| Crystal | Symmetry | Theory | Calculated onset above band gap [eV] | Onset of direct absorption at 10 per μm [eV] | Direct absorption at 589 nm [per μm] | Efficiency of an ideal solar cell 0.5 μm thick by direct absorption [%] |
|---|---|---|---|---|---|---|
| Tl2AgCo3F12 | R-3m | r2SCAN+U shifted to the HSE06 gap | 0.04 | 2.73 | 0.00 | 8.4 |